## the gas-phase reaction Hf(CH3)2Cp2 + SiH(NH2)3 → HfH(CH3)2Cp + Si(NH2)3(cyclo[CHCHCHCHCH]), second reactant: a molecular model of a hydride on nitride; surface modeled: silicon nitride
r2SCAN-D4//ωB97X-D3(BJ) results
remark: not checked against measurements
298 K reaction enthalpy: 171.3 kJ/mol

## protolytic elimination of HI from Ti(OH)2I2 + H2O to form Ti(OH)3I in the gas phase
PBE0-D3(BJ)//ωB97X-D3(BJ) results
remark: the same calculation in ωB97M-V missed its lab check on transition metals' reaction enthalpies
298 K reaction enthalpy: 14.3 kJ/mol

## protolytic elimination of HF from SiF4 + CH3CH2OH to form SiF3OCH2CH3 in the gas phase
PBE0-D3(BJ)//ωB97X-D3(BJ) results
298 K reaction enthalpy: 23.7 kJ/mol

## gas-phase ligand exchange Co(EtCp)2 + AlH3 → CoH(EtCp) + AlH2(EtCp)
ωB97M-V//ωB97X-D3(BJ) results
remark: not checked against measurements
298 K reaction enthalpy: 73.7 kJ/mol
Gibbs free energy change for the reaction at 100 °C and 1 bar: 46.5 kJ/mol
Gibbs free energy change for the reaction at 200 °C and 1 bar: 39.2 kJ/mol
Gibbs free energy change for the reaction at 300 °C and 1 bar: 31.9 kJ/mol
Gibbs free energy change for the reaction at 400 °C and 1 bar: 24.6 kJ/mol

## the gas-phase insertion IrH(CO)4 + SiF2 → Ir(SiHF2)(CO)4
PW6B95-D3(BJ)//ωB97X-D3(BJ) results
remark: the same calculation in ωB97M-V missed its lab check on transition metals' reaction enthalpies
298 K reaction enthalpy: -174.8 kJ/mol

## gas-phase reaction between SiH(CH3)3 and CF3 yielding Si(CH3)3 and CHF3 by abstraction
PW6B95-D3(BJ)//ωB97X-D3(BJ) results
298 K reaction enthalpy: -46.7 kJ/mol

## gas-phase ligand exchange Ir(acac)(cod) + AlI3 → Ir(cod)I + Al(acac)I2, acac: acetylacetonate, cod: 1,5-cyclooctadiene
PW6B95-D3(BJ)//ωB97X-D3(BJ) results
remark: not checked against measurements
298 K reaction enthalpy: -99.1 kJ/mol

## the gas-phase insertion ScCl3 + SiHCl → Sc(SiHCl2)Cl2
PW6B95-D3(BJ)//ωB97X-D3(BJ) results
remark: the same calculation in ωB97M-V missed its lab check on transition metals' reaction enthalpies; a species has a lower isomer; the bond is only partly broken in the product
298 K reaction enthalpy: -133.6 kJ/mol